ScCrO3 (Pnma), (121) surface; r²SCAN; adsorption energy of NH3 on a metal or metalloid ion -1.60 eV
Sr6GeO8 (Fm-3m), (100) surface; r²SCAN (remark: with the NH3 split); adsorption energy of NH3 on a metal or metalloid ion -0.73 eV